## YInGe2O7 in No. 5
LDA results
harmonic mean of the directional hole effective masses: 1.238 m0

## Na5InSe2S2 in No. 4
vdW-DF-cx results
harmonic mean of the directional hole effective masses: 0.605 m0
ΔE_mix vs. P21/m Na5InS4 and P21/m Na5InSe4: 1.859 meV per atom

## Zr2SnPtS8 in No. 12, freestanding sheet, 2 layers
r2SCAN+D3(BJ) results
remark: doubtful
harmonic mean of the directional hole effective masses: 0.554 m0

## K3NaTa2Nb2O12 in P-4m2
PBE results
remark: doubtful
harmonic mean of the directional hole effective masses: 1.558 m0

## AlIn5P3As3 in No. 8
PBEsol results
harmonic mean of the directional hole effective masses: 0.067 m0

## ordered ScAuSn0.25Ge0.75 in No. 215
PBEsol results
remark: doubtful: the gap is so narrow that the bands may be inverted
harmonic mean of the directional hole effective masses: 0.263 m0

## BaPbS2O6 in No. 11
optB88-vdW results
remark: doubtful
harmonic mean of the directional hole effective masses: 7.274 m0

## PbO in Pmn21, sheet, 3 layers
r2SCAN+D3(BJ) results
harmonic mean of the directional hole effective masses: 2.436 m0